## (100)-oriented CaSrTe₄ surface (P4/nbm), slab thickness = 10.3 Å
N12 results
EA: 3.53 eV

## Sr2FeNiO6 (Fm-3m), neutral Fe vacancy, 40-atom cell, from the pure elements
r2SCAN meta-GGA results
defect formation energy: 8.28 eV

## NpBr₃ (neptunium tribromide) (P6₃/m), (0001)-oriented surface, slab thickness = 8.7 Å
DFT (PBEsol) results
largest single-site spin moment (m_max): 3.735 Bohr magnetons

## (100)-oriented PbCa₄Te₅ surface (I4/mmm), slab thickness = 9.0 Å
vdW-DF2 results
remark: doubtful: it includes the strain energy of another functional's geometry
specific surface energy: 0.53 J/m²